Calculated properties

* (0001)-oriented beta-Si$_{3}$N$_{4}$ with 6.0 OH plus 6.0 NH per nm² of surface, one impact of a neutral 25 eV Ar atom, normal incidence, aimed 0.1 Å from the highest Si atom, on a line passing 0.96 Å from O 1.2 Å above the top and 1.84 Å from H 1.1 Å above the top, slab at 0 K: r2SCAN molecular dynamics (remark: one trajectory, not a mean) max. Ar depth relative to the highest host atom (positive below, negative above) -1.21 Å, r$_{min}$(projectile–H) over the trajectory 1.70 Å, r$_{min}$(projectile–N) over the trajectory 2.07 Å, r$_{min}$(projectile–O) over the trajectory 1.75 Å, r$_{min}$(projectile–Si) over the trajectory 1.77 Å